Q: What does HSE06 give for Pb5Bi2S8 (P-3m1)?
A: The calculated E_g^dir is 0.93 eV and the calculated band gap with SOC is 0.43 eV.

Q: What does r2SCAN give for Ba2Cu2HfSe5 (C2/m)?
A: The G-modulus is 27 GPa and the tensile modulus is 68 GPa.

Task: estimate the r2SCAN result for a neutral O vacancy in CaCu3MnRu3O12 (R-3).
Answer: total magnetic moment change ΔM upon vacancy formation 1.99 μB

Task: estimate the PBEsol result for A15 Nb3Os (Pm-3n).
Answer: B_0 242 GPa